DFT results

| Formula | Symmetry | lab value | Functional | Formation energy [eV/atom] |
|---|---|---|---|---|
| TlSrHfTaO6 | No. 129 | - | r2SCAN | -3.08 |
| Pd8Pt2Ga | C2/m | - | r2SCAN | -0.20 |
| 2H-CuAlO2 | No. 194 | - | r2SCAN | -2.29 |
| Al4SnTe4 | Pa-3 | - | HSEsol | -0.40 |
| W2MoS6 | No. 156 | - | r2SCAN+rVV10 | -0.94 |
| Mg5Ga6O14 | No. 51 | - | r2SCAN | -2.45 |
| SnGeTe2 | No. 160 | - | r2SCAN+rVV10 | -0.16 |
| MnFeAl4N6 | R3m | - | PBEsol | -1.01 |
| SrTeO3 | No. 61 | - | r2SCAN | -2.04 |
| YNbN2 | No. 141 | - | r2SCAN | -1.47 |
| Bi3Te4 | No. 166 | - | vdW-DF-cx | -0.16 |
| Ba4Pt3Si16P4 | No. 218 | - | r2SCAN+rVV10 | -0.50 |
| Cu9Zn7Ga2 | No. 162 | - | r2SCAN | -0.11 |
| Cu24OTe16 | Pmm2 | - | r2SCAN | -0.03 |
| NaVO3 | No. 161 | NaVO3 (monoclinic, C2/c): formation enthalpy -1191.6 kJ/mol (298 K) | r2SCAN | -2.46 |
| BiCuTe2 | No. 160 | BiCuTe2 (phase not stated): formation enthalpy -61.3 kJ/mol (298 K, EMF) | PBEsol | -0.10 |
| Mg2Ni3Ge | R-3m | - | r2SCAN+rVV10 | -0.35 |
| Mg2Ni3O5 | No. 11 | - | r2SCAN+U | -1.94 |
| Si5C2N4 | No. 8 | - | HSE06 | -0.77 |
| Zn2Pt2SnO8 | Pnnm | - | HSEsol | -1.16 |
| AlCrZr12N16 | No. 123 | - | PBEsol | -1.69 |
| Ba7Bi8O24 | No. 155 | - | r2SCAN | -1.87 |
| SrHf(BO3)2 | No. 148 | - | r2SCAN | -3.20 |
| U8VMo2Tc | Pmmm | - | LDA | -0.03 |